Computed values

formula & case & method & remark & result \\
\hline
amorphous In-Ga-Zn-O (In:Ga:Zn = 3:2:1) & Ga atom (bonded to 4 O; 3.89 Å from the defect) at interstitial H (charge +1; as a hydroxyl; nearest metals Ga at 2.5 Å, In at 2.7 Å, Zn at 2.8 Å, Ga at 3.1 Å and In at 3.1 Å) & HSE06 on r2SCAN geometries & such values missed their lab check; a learned potential made the glass; includes a lasting rearrangement of the glass & C_Q (e²qQ/h) of ⁷¹Ga 16.7 MHz \\
amorphous In-Ga-Zn oxide (In:Ga:Zn = 3:1:2) & Ga atom (neighbours O at 1.83, 1.87, 2.00 and 2.11 Å; H at 1.71 Å; nearest metal In at 2.87 Å; 1.71 Å from the defect) at an O vacancy holding one H (charge +1; as H on metal; the missing O was bonded to 3 In and 1 Ga; nearest metals Ga at 1.9 Å, In at 2.2 Å, In at 2.3 Å, In at 2.7 Å and Zn at 3.0 Å) & HSE06 on r2SCAN geometries & such values missed their lab check; a learned potential made the glass & C_Q (e²qQ/h) of ⁷¹Ga -21.3 MHz; electric field gradient asymmetry parameter 0.64 \\
amorphous In-Ga-Zn-O (In:Ga:Zn = 1:1:2) & Ga atom (bonded to 4 O; 3.22 Å from the defect) at an O vacancy holding one H (charge +1; as H on metal; the missing O was bonded to 1 In, 1 Ga and 2 Zn; nearest metals Ga at 1.8 Å, Zn at 2.2 Å, In at 2.5 Å, Zn at 2.9 Å and Ga at 3.2 Å) & r²SCAN & such values missed their lab check; a learned potential made the glass & C_Q (e²qQ/h) of ⁷¹Ga 18.5 MHz; electric field gradient asymmetry parameter 0.83 \\
amorphous InGaZnO4 of low density (5.53 g/cm³) & Ga atom (bonded to 4 O; 3.14 Å from the defect) at an O vacancy with one H 2.2 Å away (charge -1; as H on metal; the missing O was bonded to 2 In and 1 Ga; the metals nearest to the vacant site are In at 1.4 Å, In at 1.9 Å, Ga at 2.9 Å, Zn at 3.0 Å and Ga at 3.1 Å) & r²SCAN & such values missed their lab check; a learned potential made the glass; it may ionize in a larger cell; metals trap two of the electrons, and in HSE06 such forms are almost never as stable as charge +1 & C_Q (e²qQ/h) of ⁷¹Ga -19.0 MHz; electric field gradient asymmetry parameter 0.76 \\